{"compound": "rhombohedral GaAlSe3", "space_group": "R3c", "method": "TASK", "electron band mass [m_0]": 0.13}
{"compound": "trigonal La2GeI2", "space_group": "P-3m1", "system": "2D form, 2L", "method": "HSE06+D3(BJ)", "electron band mass [m_0]": 0.27}